Simulation summary

compound; symmetry; system; functional; result
NbTa6C7; Immm; -; PET-OMAD-S (machine-learned potential); V/N 11.0 A^3/atom
NbHf3O8; Pm-3m; +3% biaxial strain parallel to (001), zero out-of-plane strain; r²SCAN; "strain energy 37.97 meV atom⁻¹; ⟨σ_∥⟩ (tension positive) 18.67 GPa"
Cu3Ni3Co2; P4mm; biaxial ε_∥ = +2%, (110) plane; SevenNet-0 (machine-learned potential); "strain energy 3.694 meV atom⁻¹; ⟨σ_∥⟩ (tension positive) 2.504 GPa"
SnSiO4; C2; at 4.5 GPa; PBEsol+D3(BJ); average electron effective mass 0.63 m_e